Compound & Symmetry & Theory & Energy above the other structure by the RPA [meV per atom] \\
\hline
ordered Mg$_{0.5}$Zn$_{0.5}$O & I4$_{1}$/amd, tetragonal & the RPA on two polymorphs (on r²SCAN's orbitals) & 0.0 \\
rhombohedral WS$_{2}$ & - & the RPA on two polymorphs (on r²SCAN's orbitals) & 10 \\